Computed values

crystal	space group	system	method	remark	result
K2NiF4-type dicalcium silicate	-	(001) surface, 5.8 Å thick film	DFT-HSE06	-	average nearest-neighbor distance 1.977 Å; vertical distance between the film's topmost and bottommost nuclei 3.593 Å; shortest nearest-neighbor distance 1.783 Å
WCo$_2$Al	P4/mmm, tetragonal	(110) surface, 7.6 Å thick film	DFT-r2SCAN	-	average nearest-neighbor distance 2.443 Å; vertical distance between the film's topmost and bottommost nuclei 6.163 Å; shortest nearest-neighbor distance 2.389 Å
WRu$_2$Al	Fm$\bar{3}$m, cubic	(110) surface, 4.3 Å thick film	DFT-r2SCAN	-	average nearest-neighbor distance 2.497 Å; vertical distance between the film's topmost and bottommost nuclei 2.478 Å; shortest nearest-neighbor distance 2.441 Å
CsScS2	P63/mmc	(11-20) surface, 7.7 Å film	DFT-HSE06	-	average nearest-neighbor distance 2.704 Å; vertical distance between the film's topmost and bottommost nuclei 7.285 Å; shortest nearest-neighbor distance 2.426 Å
FeCo$_2$Ni$_4$	R3m, rhombohedral	(11$\bar{2}$0) surface, 6.1 Å thick film	DFT-PBEsol	-	average nearest-neighbor distance 2.361 Å; vertical distance between the film's topmost and bottommost nuclei 4.924 Å; shortest nearest-neighbor distance 2.310 Å
WSnS$_3$Se	Imm2, orthorhombic	(110) surface, 5.1 Å thick film	DFT-r2SCAN	-	average nearest-neighbor distance 2.368 Å; vertical distance between the film's topmost and bottommost nuclei 3.155 Å; shortest nearest-neighbor distance 2.256 Å
GaAl$_3$PSb$_3$	R3m, rhombohedral	(11$\bar{2}$0) surface, 6.4 Å thick film	DFT-r2SCAN	-	average nearest-neighbor distance 2.542 Å; vertical distance between the film's topmost and bottommost nuclei 4.940 Å; shortest nearest-neighbor distance 2.321 Å
HfTi$_2$Sb	Cmcm, orthorhombic	(001) surface, 7.8 Å thick film	DFT-r2SCAN	-	average nearest-neighbor distance 2.790 Å; vertical distance between the film's topmost and bottommost nuclei 6.537 Å; shortest nearest-neighbor distance 2.660 Å
Al$_2$CS	I$\bar{4}$2d, tetragonal	(110) surface, 10.6 Å thick film	DFT-HSE06	-	average nearest-neighbor distance 2.003 Å; vertical distance between the film's topmost and bottommost nuclei 9.172 Å; shortest nearest-neighbor distance 1.832 Å
double perovskite RuNiLa₂O₆	-	(010) surface, film thickness 11.3 Å	DFT-r2SCAN	-	average nearest-neighbor distance 2.054 Å; vertical distance between the film's topmost and bottommost nuclei 10.44 Å; shortest nearest-neighbor distance 1.869 Å
hexalithium uranate (Li$_6$UO$_6$)	R$\bar{3}$m, rhombohedral	(10$\bar{1}$1) surface, 5.2 Å thick film	DFT-HSE06	-	average nearest-neighbor distance 1.912 Å; vertical distance between the film's topmost and bottommost nuclei 3.398 Å; shortest nearest-neighbor distance 1.884 Å
Nb$_3$W$_2$Mo$_4$	P$\bar{3}$m1, trigonal	(10$\bar{1}$0) surface, 15.5 Å thick film	DFT-r2SCAN	-	average nearest-neighbor distance 2.678 Å; vertical distance between the film's topmost and bottommost nuclei 14.17 Å; shortest nearest-neighbor distance 2.477 Å
HfPt$_2$Cu	Pmmn, orthorhombic	(001) surface, 9.6 Å thick film	DFT-r2SCAN	-	average nearest-neighbor distance 2.677 Å; vertical distance between the film's topmost and bottommost nuclei 7.800 Å; shortest nearest-neighbor distance 2.638 Å
MoReS$_2$Se$_2$	Pm, monoclinic	sheet, layer count 1	r²SCAN+D3(BJ)	-	average nearest-neighbor distance 2.423 Å; thickness d from the bottommost to the topmost atom 3.432 Å; a 3.186 Å; cell parameter along the b axis 5.634 Å
La2GaAl5	Amm2	(010) surface, 9.9 Å film	DFT-r2SCAN	-	average nearest-neighbor distance 2.825 Å; vertical distance between the film's topmost and bottommost nuclei 9.292 Å; shortest nearest-neighbor distance 2.693 Å
Pd$_2$AuCuSn$_4$	P$\bar{3}$m1, trigonal	(11$\bar{2}$0) surface, 10.3 Å thick film	DFT-r2SCAN	-	average nearest-neighbor distance 2.668 Å; vertical distance between the film's topmost and bottommost nuclei 8.383 Å; shortest nearest-neighbor distance 2.619 Å
iron chromium sulfide (FeCr$_2$S$_4$)	C2/m, monoclinic	(010) surface, 6.2 Å thick film	DFT-PBEsol	doubtful	average nearest-neighbor distance 2.157 Å; vertical distance between the film's topmost and bottommost nuclei 5.507 Å; shortest nearest-neighbor distance 2.100 Å
Sn$_4$OF$_6$	P2$_1$2$_1$2$_1$, orthorhombic	(010) surface, 10.7 Å thick film	DFT-HSE06	-	average nearest-neighbor distance 2.077 Å; vertical distance between the film's topmost and bottommost nuclei 10.75 Å; shortest nearest-neighbor distance 2.010 Å
NiVO$_4$	C2/c, monoclinic	(110) surface, 13.6 Å thick film	DFT-r2SCAN	-	average nearest-neighbor distance 1.732 Å; vertical distance between the film's topmost and bottommost nuclei 11.17 Å; shortest nearest-neighbor distance 1.629 Å
MoPt3	I4/mmm	(100) surface, 5.8 Å film	DFT-r2SCAN	-	average nearest-neighbor distance 2.696 Å; vertical distance between the film's topmost and bottommost nuclei 3.823 Å; shortest nearest-neighbor distance 2.684 Å
TiIn$_3$	I4/mmm, tetragonal	(100) surface, 8.3 Å thick film	DFT-r2SCAN	-	average nearest-neighbor distance 2.980 Å; vertical distance between the film's topmost and bottommost nuclei 6.681 Å; shortest nearest-neighbor distance 2.893 Å
ZrMo2B4	Immm	(100) surface, 7.8 Å film	DFT-r2SCAN	-	average nearest-neighbor distance 2.035 Å; vertical distance between the film's topmost and bottommost nuclei 6.486 Å; shortest nearest-neighbor distance 1.759 Å
ZrTi$_3$N$_2$	Amm2, orthorhombic	(010) surface, 6.9 Å thick film	DFT-r2SCAN	-	average nearest-neighbor distance 2.063 Å; vertical distance between the film's topmost and bottommost nuclei 6.027 Å; shortest nearest-neighbor distance 1.981 Å
MgScS$_2$	R$\bar{3}$m, rhombohedral	(10$\bar{1}$0) surface, 10.4 Å thick film	DFT-r2SCAN	-	average nearest-neighbor distance 2.510 Å; vertical distance between the film's topmost and bottommost nuclei 9.802 Å; shortest nearest-neighbor distance 2.384 Å